monoclinic hafnium dioxide, substitutional tantalum impurity at the hafnium site adjacent to a substitutional lanthanum impurity at the hafnium site, charge +1, spin 1/2, about C1 symmetry, nucleus: Hf with 7 O at 2.02 to 2.23 Å, 3.12 Å from the atom with the most spin / hybrid DFT (HSE06) (remark: the isotropic part lacks core polarization) / principal ¹⁷⁷Hf hyperfine value (smallest in size) -7.29 MHz / principal ¹⁷⁷Hf hyperfine value (middle in size) -7.43 MHz / principal ¹⁷⁷Hf hyperfine value (largest in size) -8.44 MHz
gas-phase addition Nb((CH₃)₃CN)(N(CH₃)₂)3 + BH₃ → NbH(BH₂NC(CH₃)₃)(N(CH₃)₂)3 / ωB97X-D3(BJ) (remark: a species has a lower, rearranged form) / reaction entropy at 298 K and 1 bar -175.2 J/(mol K) / zero-point contribution to the reaction enthalpy 18.5 kJ/mol
the gas-phase insertion Ta(CH3)3Cl2 + GeH2 → Ta(GeH2CH3)(CH3)2Cl2 / ωB97X-D3(BJ) / Ta-C distance (broken bond, in the product) 3.96 Å / Ta-C Mayer bond order (broken bond, in the product) 0.00 / Ta-Ge distance (new bond in the product) 2.65 Å / Ta-Ge Mayer bond order (new bond in the product) 0.99 / Ge-C distance (new bond in the product) 1.96 Å / Ge-C Mayer bond order (new bond in the product) 1.07
surface reaction Rh(CH₂CHCH₂)₂(ads) + H(ads) → Rh(CH₂CHCH₂)(ads) + CH₃CHCH₂(ads) on Rh(100) / rev-vdW-DF2 (remark: this method missed its lab check; the saddle is only one stage's, and another may be higher; DFT didn't follow the whole path) / activation barrier from the separately adsorbed reactants 0.88 eV
reaction Cu(P(CH3)3)(acac)* → Cu(CH3C(O)CHC(CH2)O)(P(CH3)3)* + H* on Al/Cu-terminated θ-CuAl2(101), acac: acetylacetonate / harmonic transition-state theory on r2SCAN+rVV10//rev-vdW-DF2 (remark: the same calculation in rev-vdW-DF2 missed its lab check on barriers; only an estimate, as no saddle converged) / log10 of the forward rate constant in s⁻¹ (200 °C) 6.4 / log10 of the forward rate constant in s⁻¹ (300 °C) 7.4 / log10 of the forward rate constant in s⁻¹ (400 °C) 8.2 / log10 of the backward rate constant in s⁻¹ (300 °C, per site at unit coverages) 5.4 / log10 of the reaction probability per collision from the gas (300 °C) 0.0
rutile SnO2 (P42/mnm), Ni on Sn's site, charge -2, spin 1, about D2h symmetry, nucleus: O with 2 Sn at 2.01 Å and 1 Ni at 2.08 Å, 2.08 Å from the atom with the most spin, mean of 2 alike / hybrid DFT (HSE06) / principal ¹⁷O hyperfine value (smallest in size) -24.5 MHz / principal ¹⁷O hyperfine value (middle in size) -24.7 MHz / principal ¹⁷O hyperfine value (largest in size) -33.5 MHz / core-polarization part of the isotropic ¹⁷O hyperfine coupling 1.30 MHz
a-GaZnO (Ga:Zn = 2:1), O atom (bonded to 2 Ga and 1 Zn; 2.95 Å from the defect) at an O vacancy (charge +2; the missing O was bonded to 2 Ga and 1 Zn; nearest metals Zn at 2.6 Å, Zn at 3.0 Å, Ga at 3.1 Å, Ga at 3.2 Å and Ga at 3.6 Å) / HSE06 on r2SCAN geometries (remark: such values missed their lab check; a learned potential made the glass) / quadrupole coupling C_Q of ¹⁷O -6.30 MHz
a-InZnO (In:Zn = 2:1), In atom (bonded to 6 O; 3.43 Å from the defect) at an O vacancy holding one H (charge +1; as H on metal; the missing O was bonded to 4 In; nearest metals In at 2.1 Å, In at 2.2 Å, In at 2.4 Å, In at 2.8 Å and Zn at 3.7 Å) / HSE06 on r2SCAN geometries (remark: such values missed their lab check, which had only other elements; a learned potential made the glass; the structure isn't a minimum in HSE06) / quadrupole coupling C_Q of ¹¹⁵In -254 MHz